Simulation summary

Calculations on C3TiV2 [#12] with DFT (r2SCAN) yield a G-modulus of 220 GPa and a Young's modulus E of 531 GPa.